DFT results

Crystal	Symmetry	Method	Result
tetragonal Ni₂DySi₂	I4/mmm	r²SCAN	imaginary part of the interband dielectric function at 0.5 eV 53; imaginary part of the interband dielectric function at 0.75 eV 42; imaginary part of the interband dielectric function at 1 eV 24; imaginary part of the interband dielectric function at 1.25 eV 15; imaginary part of the interband dielectric function at 1.5 eV 13; imaginary part of the interband dielectric function at 2 eV 9.5
hexagonal SnTi₅	P6̄2m	r²SCAN	imaginary part of the interband dielectric function at 3 eV 15; imaginary part of the interband dielectric function at 5 eV 6.5
InTiS2	R-3m	r²SCAN	imaginary part of the interband dielectric function at 3 eV 4.0; imaginary part of the interband dielectric function at 5 eV 8.7
rhombohedral Ni₇P₃	R3̄	r²SCAN	imaginary part of the interband dielectric function at 0.5 eV 76; imaginary part of the interband dielectric function at 0.75 eV 52; imaginary part of the interband dielectric function at 1 eV 35; imaginary part of the interband dielectric function at 1.25 eV 29; imaginary part of the interband dielectric function at 1.5 eV 26; imaginary part of the interband dielectric function at 2 eV 15
tetragonal AlPt₄Si	P4/mmm	r²SCAN	imaginary part of the interband dielectric function at 0.5 eV 24; imaginary part of the interband dielectric function at 0.75 eV 26; imaginary part of the interband dielectric function at 1 eV 35; imaginary part of the interband dielectric function at 1.25 eV 33; imaginary part of the interband dielectric function at 1.5 eV 30; imaginary part of the interband dielectric function at 2 eV 24
monoclinic In₂Au₈Pd	C2/m	r²SCAN	imaginary part of the interband dielectric function at 0.5 eV 82; imaginary part of the interband dielectric function at 0.75 eV 50; imaginary part of the interband dielectric function at 1 eV 22; imaginary part of the interband dielectric function at 1.25 eV 14; imaginary part of the interband dielectric function at 1.5 eV 12; imaginary part of the interband dielectric function at 2 eV 11
TaNbMo3	C2/m	r²SCAN	imaginary part of the interband dielectric function at 0.5 eV 86; imaginary part of the interband dielectric function at 0.75 eV 47; imaginary part of the interband dielectric function at 1 eV 39; imaginary part of the interband dielectric function at 1.25 eV 37; imaginary part of the interband dielectric function at 1.5 eV 32; imaginary part of the interband dielectric function at 2 eV 27
orthorhombic IrCo₃	Cmmm	r²SCAN	imaginary part of the interband dielectric function at 0.5 eV 76; imaginary part of the interband dielectric function at 0.75 eV 48; imaginary part of the interband dielectric function at 1 eV 37; imaginary part of the interband dielectric function at 1.25 eV 33; imaginary part of the interband dielectric function at 1.5 eV 29; imaginary part of the interband dielectric function at 2 eV 25